Simulation summary

1. isolated neutral Xe–Bi atom pair, lowest electronic state found, spin-unrestricted: scalar-relativistic r²SCAN spin-squared expectation value ⟨S²⟩ at 2.6 Å 0.75, spin-squared expectation value ⟨S²⟩ at 2.8 Å 3.76, spin-squared expectation value ⟨S²⟩ at 3 Å 3.76, spin-squared expectation value ⟨S²⟩ at 3.25 Å 3.75, spin-squared expectation value ⟨S²⟩ at 3.5 Å 3.75, spin-squared expectation value ⟨S²⟩ at 3.75 Å 3.75
2. an isolated pair of neutral Co and La atoms, lowest electronic state found, spin-unrestricted: scalar-relativistic r²SCAN spin-squared expectation value ⟨S²⟩ at 0.7 Å 2.01, spin-squared expectation value ⟨S²⟩ at 0.8 Å 0.07, spin-squared expectation value ⟨S²⟩ at 0.9 Å 0.00, spin-squared expectation value ⟨S²⟩ at 1 Å 0.00, spin-squared expectation value ⟨S²⟩ at 1.1 Å 0.00, spin-squared expectation value ⟨S²⟩ at 1.2 Å 0.00
3. an isolated pair of neutral Mn and Nb atoms, lowest electronic state found, spin-unrestricted: scalar-relativistic r²SCAN spin-squared expectation value ⟨S²⟩ at 1.2 Å 0.26, spin-squared expectation value ⟨S²⟩ at 1.3 Å 0.30, spin-squared expectation value ⟨S²⟩ at 1.4 Å 0.28, spin-squared expectation value ⟨S²⟩ at 1.5 Å 0.24, spin-squared expectation value ⟨S²⟩ at 1.6 Å 0.48, spin-squared expectation value ⟨S²⟩ at 1.8 Å 1.94
4. isolated neutral Co–Pt atom pair, lowest electronic state found, spin-unrestricted: scalar-relativistic r²SCAN spin-squared expectation value ⟨S²⟩ at 0.35 Å 0.75, spin-squared expectation value ⟨S²⟩ at 0.4 Å 0.76, spin-squared expectation value ⟨S²⟩ at 0.45 Å 0.76, spin-squared expectation value ⟨S²⟩ at 0.5 Å 0.76, spin-squared expectation value ⟨S²⟩ at 0.6 Å 1.11, spin-squared expectation value ⟨S²⟩ at 0.7 Å 3.76